Crystal; Case; Functional; Maximum restoring force F_max on Sb [eV/Å]; Antimony height increase Δh at peak force [Å]; Trajectory angle to the surface normal upon detachment of the antimony [deg]; Lateral kinetic energy of the Sb atom as it clears the surface [eV]; Slab kinetic energy as the Sb atom clears the surface [eV]; max atomic displacement (slab atoms, at the time of Sb escape) [Å]
bare GaSb(110); recoil ejection of Sb from the surface, kick along the outward normal to the Sb atom, which has 3 Sb-Ga bonds to the surface and is outermost, 1.58 nm² cell at 0 K, one trajectory after a recoil of 7.927 eV; r²SCAN molecular dynamics; 3.14; 1.25; 38; 0.39; 0.62; 1.40